Calculated properties

Within DFT (PBEsol), volume diffusion of palladium in copper (remark: the same calculation in r2SCAN missed its lab check) is found to have a migration energy of the substitutional palladium–copper vacancy complex of 0.98 eV.